crystal  case  method  remark  result
clean Cu(111) single-crystal surface  ordered monolayer of the thiol C4H10S (R-SH → RS* + ½ H2, R = butyl), packing density 4.55 molecules/nm², 1 per supercell  BEEF-vdW on rev-vdW-DF2 geometries  not checked against measurements; without the metal adatoms that real thiolates bind  reaction energy per molecule (from the uncoated surface and the gas, negative if favourable) -0.93 eV
bare monoclinic HfO2(001) substrate  ordered monolayer of the thiol C18H38S (R-SH → RS* + H*, R = octadecyl, H* on a surface anion), packing density 3.79 molecules/nm², 1 per supercell  rev-vdW-DF2  not checked against measurements  reaction energy per molecule (from the uncoated surface and the gas, negative if favourable) -3.01 eV; reaction energy per area (from the uncoated surface and the gas, negative if favourable) -11.4 eV/nm²
unmodified TiN (100) surface  ordered monolayer of the thiol C8H18S (R-SH → RS* + ½ H2, R = octyl), packing density 3.2 molecules/nm², 2 per supercell  BEEF-vdW on rev-vdW-DF2 geometries  not checked against measurements  reaction energy per molecule (from the uncoated surface and the gas, negative if favourable) -1.40 eV; work function of the uncoated surface 3.15 eV
bare W(110)  ordered monolayer of the phosphonic acid C8H19O3P (R-PO(OH)2 → RPO3H* + ½ H2, R = octyl), 3.54 molecules per nm², 1 per cell  rev-vdW-DF2  not checked against measurements  reaction energy per molecule (from the uncoated surface and the gas, negative if favourable) -3.26 eV; reaction energy per area (from the uncoated surface and the gas, negative if favourable) -11.5 eV/nm²; work function of the uncoated surface 5.06 eV